Computed values

PBEsol+DMFT run on RbMnO6I in P312, trigonal finished: largest persistent d-electron local moment in the paramagnet = 2.957 μ_B, maximum short-time (τ = 0) d-shell moment = 3.166 μ_B
PBEsol+DMFT run on MoNiAs in P-62m, hexagonal, (10-10) face, 5.2 Å thick film finished: largest persistent d-electron local moment in the paramagnet = 0.445 μ_B, maximum short-time (τ = 0) d-shell moment = 1.882 μ_B, mass enhancement m*/m = 1.333
PBEsol+DMFT run on MgCoAs in Pnma, orthorhombic, (010) face, 9.8 Å thick film finished: largest persistent d-electron local moment in the paramagnet = 0.399 μ_B, maximum short-time (τ = 0) d-shell moment = 1.406 μ_B, mass enhancement m*/m = 1.533
PBEsol+DMFT run on HfRhPtAl in I-4m2, tetragonal finished: largest persistent d-electron local moment in the paramagnet = 0.033 μ_B, maximum short-time (τ = 0) d-shell moment = 1.189 μ_B